Calculated properties

Q: What does HISS give for NaLiCoSnO4 (P2/m)?
A: The calculated electronic band gap is 4.02 eV.